First-principles data

Crystal; Symmetry; Case; Method; Result
MoCl3; -; sheet, +1.2% biaxial strain in its plane; MACE-MPA-0 (machine-learned potential); "strain energy per atom 0.610 meV/atom; avg. in-plane σ_2D (tension > 0) 0.200 N/m"
ordered W0.5Mo0.5O3; P4mm, No. 99; -; BLYP; volume per atom 14.8 Å³/atom